[GW (G0W0@PBE)] ZnO (space group F-43m, cubic): calculated VBM–CBM gap = 1.97 eV [experiment: band gap 3.27 eV (zinc blende)]